Relaxed structures from a DFT study of an ordered monolayer of the thiol C18H38S (R-SH → RS* + ½ H2, R = octadecyl) on bare θ-TaN(0001), ending in Ta

They can include metastable forms, forms that only their symmetry keeps from distorting, and reference structures, such as a clean host or a free molecule. Many lattices were held, and may come from another functional. Learned potentials proposed many of the starting structures, and made any amorphous part.

A slab (36 C, 74 H, 21 N, 2 S and 28 Ta atoms), relaxed in rev-vdW-DF2 with the first 21 atoms held:
161
Lattice="-5.0749 5.86 0 -7.6124 -1.465 0 0 0 54" pbc="T T F"
Ta -5.075 0 1
Ta 0 0 1
Ta -7.612 1.465 1
Ta -2.538 1.465 1
Ta -10.15 2.93 1
Ta -5.075 2.93 1
Ta -7.612 4.395 1
N -6.767 0 2.44
N -1.692 0 2.44
N -9.304 1.465 2.44
N -4.229 1.465 2.44
N -6.767 2.93 2.44
N -9.304 4.395 2.44
N -4.229 4.395 2.44
Ta -5.075 0 3.88
Ta 0 0 3.88
Ta -7.612 1.465 3.88
Ta -2.538 1.465 3.88
Ta -10.15 2.93 3.88
Ta -5.075 2.93 3.88
Ta -7.612 4.395 3.88
N -6.766 0.001 5.333
N -1.693 0.001 5.331
N -9.302 1.462 5.329
N -4.229 1.465 5.336
N -6.766 2.93 5.333
N -9.304 4.398 5.328
N -4.232 4.392 5.327
Ta -7.613 -1.462 6.78
Ta -5.073 0.001 6.789
Ta -7.614 1.465 6.786
Ta -2.54 1.463 6.788
Ta -10.152 2.928 6.77
Ta -5.075 2.93 6.788
Ta -7.613 4.395 6.783
N -6.762 0 8.215
N -1.694 0.001 8.217
N -9.315 1.466 8.207
N -4.226 1.473 8.238
N -6.774 2.934 8.219
N -9.312 4.385 8.198
N -4.223 4.397 8.194
Ta -10.154 2.931 9.644
Ta -5.106 -0.042 9.695
Ta -7.614 1.501 9.677
Ta -2.49 1.486 9.72
Ta -5.076 2.949 9.681
Ta -12.651 4.371 9.672
Ta -7.675 4.389 9.686
S -1.596 -0.144 11.535
S -5.862 1.441 11.471
H -3.108 2.114 11.507
C -2.579 1.332 12.227
H -3.428 0.799 12.676
H -9.778 2.789 12.735
H -8.402 0.89 12.779
H -5.611 3.7 13.01
C -9.399 0.707 13.215
C -5.901 1.615 13.321
H -7.273 3.283 13.403
C -10.05 2.068 13.535
H -3.538 3.458 13.5
H -6.625 0.877 13.7
H -4.903 1.331 13.686
C -6.225 3.053 13.665
H -1.647 1.588 14.143
H -9.258 4.665 14.359
H -5.431 5.447 14.6
C -9.62 2.606 14.906
H -10.912 4.354 14.892
H -8.547 2.393 15.064
C -5.926 3.418 15.116
C -9.855 4.106 15.109
H -7.106 5.231 15.109
C -6.069 4.921 15.338
H -4.893 3.109 15.369
H -10.149 2.041 15.7
H -6.586 2.864 15.811
H -3.86 0.746 16.019
H -7.667 0.056 16.195
H -5.544 0.566 16.519
C -9.491 4.572 16.523
C -4.516 0.224 16.746
H -1.737 1.359 16.705
C -5.693 5.368 16.745
H -8.463 4.24 16.761
C -8.322 -0.447 16.935
H -4.665 5.028 16.975
H -10.143 4.055 17.254
H -6.347 4.863 17.484
H -3.568 2.685 17.684
H -7.373 2.02 17.804
C -4.138 0.652 18.168
H -5.248 2.513 18.192
C -7.94 0.004 18.341
H -9.056 1.858 18.305
H -3.113 0.3 18.395
C -4.222 2.161 18.41
C -8.031 1.514 18.538
H -6.914 -0.34 18.573
H -4.796 0.131 18.892
H -0.985 0.964 19.077
H -10.871 3.146 19.342
H -7.081 3.973 19.431
C -3.835 2.581 19.831
H -4.942 4.443 19.842
C -7.652 1.954 19.948
H -8.765 3.81 19.93
H -2.81 2.228 20.053
C -3.917 4.091 20.067
H -6.627 1.607 20.18
C -7.74 3.462 20.16
H -4.491 2.063 20.557
H -8.31 1.443 20.679
H -5.504 -0.781 20.991
H -1.706 0.051 21.074
H -7.188 -0.951 21.486
C -11.15 3.051 21.488
H -3.392 -0.111 21.569
C -7.36 3.89 21.574
H -10.126 2.702 21.717
C -11.238 4.561 21.717
H -6.336 3.538 21.802
C -7.443 5.397 21.798
H -4.198 3.999 22.211
H -8.02 3.375 22.301
H -5.199 1.15 22.601
H -9.003 0.508 22.728
C -5.787 -0.861 23.134
H -6.887 1.003 23.089
C -1.991 -0.045 23.217
H -3.081 1.824 23.211
C -5.866 0.653 23.334
C -2.062 1.463 23.447
H -9.84 4.647 23.369
H -6.045 5.455 23.447
H -11.526 4.495 23.865
H -7.732 5.304 23.938
H -4.866 3.104 24.167
H -8.662 2.415 24.377
H -6.564 2.999 24.625
C -5.496 1.122 24.742
H -10.358 2.301 24.849
C -1.69 1.876 24.869
C -5.555 2.642 24.9
H -4.481 0.764 24.997
H -8.289 0.034 25.106
C -9.348 1.921 25.093
H -6.173 0.649 25.48
H -2.37 1.376 25.587
H -8.279 4.353 26.05
C -5.203 3.127 26.305
H -5.219 4.228 26.371
C -8.98 2.34 26.516
H -9.999 4.269 26.495
H -4.199 2.787 26.603
C -9.001 3.854 26.718
H -7.979 1.942 26.763
H -5.916 2.74 27.051
H -9.677 1.861 27.228
H -8.744 4.132 27.752

A slab (36 C, 74 H, 21 N, 2 S and 28 Ta atoms), relaxed in rev-vdW-DF2 with the first 21 atoms held:
161
Lattice="-10.1499 2.93 0 -2.5375 -4.395 0 0 0 54" pbc="T T F"
Ta -5.075 -2.93 1
Ta -7.612 -1.465 1
Ta -2.538 -1.465 1
Ta -10.15 0 1
Ta -5.075 0 1
Ta 0 0 1
Ta -7.612 1.465 1
N -6.767 -2.93 2.44
N -1.692 -2.93 2.44
N -9.304 -1.465 2.44
N -4.229 -1.465 2.44
N -6.767 0 2.44
N -1.692 0 2.44
N -9.304 1.465 2.44
Ta -5.075 -2.93 3.88
Ta -7.612 -1.465 3.88
Ta -2.538 -1.465 3.88
Ta -10.15 0 3.88
Ta -5.075 0 3.88
Ta 0 0 3.88
Ta -7.612 1.465 3.88
N -6.767 -2.931 5.332
N -1.694 -2.93 5.33
N -9.303 -1.466 5.329
N -4.23 -1.466 5.332
N -6.765 -0.002 5.334
N -1.693 -0.001 5.335
N -9.304 1.466 5.33
Ta -5.075 -2.932 6.785
Ta -7.61 -1.466 6.784
Ta -2.538 -1.465 6.785
Ta -10.149 0.001 6.774
Ta -5.078 -0.001 6.787
Ta -0.004 0 6.783
Ta -7.611 1.466 6.781
N -6.771 -2.945 8.209
N -9.307 -1.45 8.188
N -4.234 -1.456 8.209
N -11.833 -0.015 8.204
N -6.763 -0.005 8.24
N -1.692 -0.003 8.235
N -9.309 1.472 8.201
Ta -10.156 -0.008 9.638
Ta -5.084 -2.89 9.674
Ta -12.65 -1.466 9.7
Ta -7.628 -1.512 9.68
Ta -2.548 -1.513 9.673
Ta -5.064 -0.002 9.692
Ta -7.635 1.53 9.671
S -7.136 0.018 11.51
S -1.955 -0.021 11.522
H -12.058 -1.52 11.811
H -4.63 -0.171 11.959
H -10.378 0.647 12.435
C -0.308 -0.144 12.451
C -5.57 -0.093 12.57
H -5.831 -2.198 12.725
H -2.835 -3.649 13.1
H -5.529 0.859 13.126
C -10.435 1.463 13.191
C -5.736 -1.339 13.417
H -1.249 -1.614 13.717
H -8.321 1.488 13.682
H -3.635 -1.626 13.87
H -6.694 -1.275 13.965
H -9.13 -0.83 14.037
C -9.288 1.316 14.191
C -4.604 -1.613 14.408
H -2.319 0.64 14.358
C -9.31 -0.073 14.828
H -9.374 2.093 14.975
C -4.832 -2.949 15.117
H -4.536 -0.794 15.15
H -10.331 -0.277 15.21
H -5.842 -2.946 15.571
H -7.286 -0.06 15.621
H -8.184 -2.419 15.726
H -2.783 -3.226 15.775
H -1.404 -1.044 15.978
C -8.315 -0.275 15.97
C -3.807 -3.293 16.195
C -8.386 -1.691 16.539
C -1.493 -0.29 16.784
H -8.517 0.459 16.774
H -9.425 -1.898 16.866
H -3.85 -2.535 17.002
H -2.536 -0.368 17.147
H -6.389 -1.771 17.383
H -4.838 0.292 17.415
H -10.742 0.14 17.611
H -9.641 2.407 17.577
C -7.433 -1.959 17.702
C -0.537 -0.649 17.919
C -5.019 1.012 18.24
C -10.885 0.858 18.442
H -7.631 -1.238 18.518
H -6.065 0.833 18.561
H -1.785 -2.2 18.768
H -0.669 0.069 18.752
H -4.063 -1.442 19.101
H -3.028 0.863 19.077
H -9.969 -1.644 19.26
H -8.898 0.644 19.275
C -4.075 0.7 19.399
C -9.949 0.495 19.592
C -4.229 -0.724 19.929
C -10.13 -0.936 20.096
H -6.789 -2.976 20.222
H -5.277 -0.884 20.253
H -11.18 -1.083 20.414
H -10.109 1.2 20.432
H -3.293 -3.196 20.782
H -2.238 -0.903 20.755
H -8.146 -1.134 20.939
H -6.657 0.964 20.926
C -3.285 -1.054 21.082
C -9.197 -1.292 21.252
C -3.451 -2.477 21.61
C -6.83 1.673 21.759
H -4.499 -2.628 21.937
H -3.448 -0.335 21.908
H -9.366 -0.586 22.088
H -7.881 1.517 22.072
H -11.608 0.257 22.428
H -10.142 2.368 22.471
H -7.386 -2.906 22.611
H -5.887 -0.811 22.618
C -2.505 -2.813 22.76
C -5.9 1.331 22.922
C -2.681 -4.233 23.296
C -6.066 -0.095 23.443
H -2.658 -2.09 23.584
H -1.191 0.021 23.627
H -8.612 -2.349 23.75
H -7.117 -0.252 23.754
H -10.837 -1.499 24.109
H -9.359 0.61 24.171
H -5.121 -2.567 24.317
H -4.086 -0.261 24.299
C -11.882 -1.638 24.446
C -5.136 -0.423 24.611
C -9.517 1.34 24.989
C -5.297 -1.847 25.14
H -12.032 -0.911 25.267
H -10.564 1.196 25.319
H -5.317 0.294 25.435
H -6.346 -2.004 25.457
H -7.529 1.164 25.816
H -8.585 -1.149 25.89
H -3.316 -2.015 25.987
H -1.842 0.058 26.029
C -8.573 1.016 26.147
C -4.363 -2.173 26.305
C -8.75 -0.402 26.684
C -4.535 -3.597 26.831
H -8.738 1.745 26.962
H -4.542 -1.451 27.124
H -9.771 -0.555 27.07
H -3.015 0.644 27.226
H -8.045 -0.621 27.501
H -3.823 -3.824 27.64
